Computed values

BuNH2 adsorbed on TiN(111), with a full layer of O in the places of the next N, coverage 1.08 per nm², intact by r²SCAN+rVV10 (remark: an idealized termination; a bond of the surface opens) => total Bader charge summed over the adsorbate atoms, net of nuclear charge 0.17 e, adsorbate-induced work function change -2.34 eV
SiH2CH2CHCH2 adsorbed on Si-terminated IrSi(011) (axes b < a < c) by rev-vdW-DF2 => q_Bader(ads) -0.16 e, ΔΦ_ads at an area of 1.57 nm² per adsorbate -0.34 eV, highest harmonic vibrational frequency of the adsorbate 3012 cm^-1
Ta(NH)Br5 adsorbed on the N-terminated (10-11) surface of ε-TaN by rev-vdW-DF2 (remark: some starts fell apart, so it may be short-lived) => q_Bader(ads) -1.62 e, ΔΦ_ads at an area of 1.12 nm² per adsorbate 1.15 eV, highest harmonic vibrational frequency of the adsorbate 3272 cm^-1
adsorbed COH on Si-terminated Mo3Si(110) by rev-vdW-DF2 => q_Bader(ads) -0.80 e, ΔΦ_ads at an area of 1.35 nm² per adsorbate -0.12 eV, highest harmonic vibrational frequency of the adsorbate 3558 cm^-1
Ti(CH3)2Cp2 adsorbed on Si-terminated C54-TiSi2(111) precovered with 8.8 Si per nm², 1.82 nm² cell by rev-vdW-DF2 (remark: a pose with a barely broken bond is lower; an adsorbed state may be short-lived; the search may have missed a lower arrangement of the layer) => q_Bader(ads) -0.04 e, change in work function due to adsorption 0.05 eV, highest harmonic vibrational frequency of the adsorbate 3162 cm^-1
MoCl5 on Ru(0001) with one hcp-hollow O per four surface Ru atoms in a (2×2) arrangement, coverage 0.99 per nm², intact by r²SCAN+rVV10 (remark: at best metastable, as a reacted form is lower in r2SCAN+rVV10) => total Bader charge summed over the adsorbate atoms, net of nuclear charge -0.63 e, adsorbate-induced work function change 1.09 eV, size of the Hirshfeld-partitioned spin moment on the adsorbed species 1.81 Bohr magnetons
HNMe2 adsorbed on fluorinated α-Al2O3(0001), with 15.3 bridging F per nm², coverage 0.73 per nm², intact by r²SCAN+rVV10 => total Bader charge summed over the adsorbate atoms, net of nuclear charge 0.01 e, shift in the local vacuum level above the surface upon adsorption 0.18 eV
adsorbed SiH2SiH2 on Si-terminated NiSi2(111) by rev-vdW-DF2 => q_Bader(ads) 0.16 e, ΔΦ_ads at an area of 1.15 nm² per adsorbate -0.03 eV, highest harmonic vibrational frequency of the adsorbate 2122 cm^-1
CrO2Cl2 on hydroxylated α-cristobalite SiO2(101) with 4.9 Q3 silanols per nm², coverage 0.61 per nm², intact by r²SCAN+rVV10 => total Bader charge summed over the adsorbate atoms, net of nuclear charge 0.00 e, shift in the local vacuum level above the surface upon adsorption -0.03 eV
hexafluoroacetylacetone (enol) adsorbed on chlorinated rutile TiO2(110), with 2.6 terminal Cl and 2.6 bridging Cl per nm², coverage 0.87 per nm², intact by r²SCAN+rVV10 => total Bader charge summed over the adsorbate atoms, net of nuclear charge 0.00 e, shift in the local vacuum level above the surface upon adsorption -0.56 eV
N2H4 adsorbed on Ir(111) precovered with 1.9 (MeCp) per nm², 1.61 nm² cell by rev-vdW-DF2 => q_Bader(ads) 0.19 e, change in work function due to adsorption -0.16 eV, highest harmonic vibrational frequency of the adsorbate 3378 cm^-1
CoCp2 adsorbed on Mo(110), with half a layer of O in threefold hollows (2×1), coverage 0.89 per nm², intact by r²SCAN+rVV10 => total Bader charge summed over the adsorbate atoms, net of nuclear charge 0.50 e, adsorbate-induced work function change -2.22 eV, size of the Hirshfeld-partitioned spin moment on the adsorbed species 0.34 Bohr magnetons
adsorbed SiH3 on Si-terminated TaSi2(10-12) by rev-vdW-DF2 => q_Bader(ads) -0.19 e, ΔΦ_ads at an area of 1.53 nm² per adsorbate -0.16 eV, highest harmonic vibrational frequency of the adsorbate 2159 cm^-1
Al(N(CH3)2)2/RuAl(100) (Al-terminated) by rev-vdW-DF2 => q_Bader(ads) -0.59 e, ΔΦ_ads at an area of 1.07 nm² per adsorbate -0.54 eV, highest harmonic vibrational frequency of the adsorbate 3000 cm^-1
trisilylamine adsorbed on Si(100)-(2×1), with one Cl on each dimer atom, coverage 0.85 per nm², intact by r²SCAN+rVV10 => total Bader charge summed over the adsorbate atoms, net of nuclear charge 0.02 e, shift in the local vacuum level above the surface upon adsorption 0.03 eV
adsorbed HF on bare Cu(100), coverage 0.99 per nm², intact by r²SCAN+rVV10 => total Bader charge summed over the adsorbate atoms, net of nuclear charge -0.07 e, adsorbate-induced work function change 0.16 eV
CH3N(C)CH3 adsorbed on Al/Rh-terminated RhAl(110) by rev-vdW-DF2 => q_Bader(ads) -0.17 e, ΔΦ_ads at an area of 1.01 nm² per adsorbate -1.13 eV, highest harmonic vibrational frequency of the adsorbate 3047 cm^-1
ZnEt2 adsorbed on fluorinated bixbyite In2O3(111), with 3.4 bridging F per nm², coverage 0.56 per nm², intact by r²SCAN+rVV10 (remark: at best metastable, as a reacted form is lower in r2SCAN+rVV10; a bond of the surface opens) => total Bader charge summed over the adsorbate atoms, net of nuclear charge 0.19 e, shift in the local vacuum level above the surface upon adsorption -0.35 eV
PH3/Ge(100)-(2×1)-Cl (one Cl bonded to each dimer atom), coverage 0.78 per nm², intact by r²SCAN+rVV10 => total Bader charge summed over the adsorbate atoms, net of nuclear charge 0.01 e, shift in the local vacuum level above the surface upon adsorption -0.01 eV
HCl adsorbed on bare Nb(110), coverage 0.81 per nm², intact by r²SCAN+rVV10 (remark: at best metastable, as a reacted form is lower in r2SCAN+rVV10) => total Bader charge summed over the adsorbate atoms, net of nuclear charge -0.04 e, adsorbate-induced work function change -0.39 eV
RuCp2 adsorbed on Co(0001), with a full layer of H in fcc hollows, coverage 1.19 per nm², intact by r²SCAN+rVV10 => total Bader charge summed over the adsorbate atoms, net of nuclear charge 0.02 e, adsorbate-induced work function change -0.41 eV, size of the Hirshfeld-partitioned spin moment on the adsorbed species 0.01 Bohr magnetons
CHF3 adsorbed on hydroxylated wurtzite ZnO(10-10), with 3.0 terminal OH, 3.0 bridging OH and 3.0 H2O per nm², coverage 0.75 per nm², intact by r²SCAN+rVV10 => total Bader charge summed over the adsorbate atoms, net of nuclear charge -0.02 e, shift in the local vacuum level above the surface upon adsorption 0.06 eV
WOCl4/NiAl(110), clean surface, coverage 1.08 per nm², intact by r²SCAN+rVV10 (remark: partly dissociated, with a bond stretched by over 18%) => total Bader charge summed over the adsorbate atoms, net of nuclear charge -1.78 e, adsorbate-induced work function change 0.66 eV, size of the Hirshfeld-partitioned spin moment on the adsorbed species 0.67 Bohr magnetons
Si2H6 on F-terminated monoclinic HfO2(-111), 18.3 F per nm², coverage 0.76 per nm², intact by r²SCAN+rVV10 (remark: the surface is metastable, as it has a lower form; some Bader basins are ill defined) => total Bader charge summed over the adsorbate atoms, net of nuclear charge 0.10 e
N(CH3)2 adsorbed on Si-terminated tetragonal MoSi2(112) precovered with 15.7 Si per nm², 1.65 nm² cell by rev-vdW-DF2 (remark: the surface itself rearranges; the layer rearranges into a lower form than its reference; the search may have missed a lower arrangement of the layer; the layer is metastable) => q_Bader(ads) -0.74 e, change in work function due to adsorption -0.16 eV, highest harmonic vibrational frequency of the adsorbate 2996 cm^-1
Pt(111) with adsorbed Pt(CH2)(CH3) by rev-vdW-DF2 => q_Bader(ads) 0.13 e, ΔΦ_ads at an area of 1.29 nm² per adsorbate -0.63 eV, highest harmonic vibrational frequency of the adsorbate 3026 cm^-1
adsorbed COOH on the Ru/Si-terminated (110) surface of CsCl-type RuSi by rev-vdW-DF2 => q_Bader(ads) -0.63 e, ΔΦ_ads at an area of 0.97 nm² per adsorbate -0.04 eV, highest harmonic vibrational frequency of the adsorbate 3588 cm^-1
hexafluorobutadiene adsorbed on bare monoclinic ZrO2(-111), coverage 0.75 per nm², intact by r²SCAN+rVV10 (remark: at best metastable, as a reacted form is lower in r2SCAN+rVV10) => total Bader charge summed over the adsorbate atoms, net of nuclear charge -0.19 e, shift in the local vacuum level above the surface upon adsorption 0.23 eV
adsorbed CH on Si-terminated NbSi2(10-12) by rev-vdW-DF2 => q_Bader(ads) -1.71 e, ΔΦ_ads at an area of 1.53 nm² per adsorbate -0.10 eV, highest harmonic vibrational frequency of the adsorbate 3042 cm^-1
AlMe3 adsorbed on a free monolayer of WS2, coverage 0.72 per nm², intact by r²SCAN+rVV10 => total Bader charge summed over the adsorbate atoms, net of nuclear charge 0.01 e, shift in the local vacuum level above the surface upon adsorption 0.22 eV
atomic Cl adsorbed on the clean MgO(100) surface, coverage 0.71 per nm² by r²SCAN+rVV10 => total Bader charge summed over the adsorbate atoms, net of nuclear charge -0.52 e, shift in the local vacuum level above the surface upon adsorption 0.52 eV, size of the Hirshfeld-partitioned spin moment on the adsorbed species 0.45 Bohr magnetons
CCHC on Rh(111) with 4.0 preadsorbed I atoms per nm², 1.01 nm² cell by rev-vdW-DF2 => q_Bader(ads) -0.61 e, change in work function due to adsorption -0.04 eV, highest harmonic vibrational frequency of the adsorbate 3034 cm^-1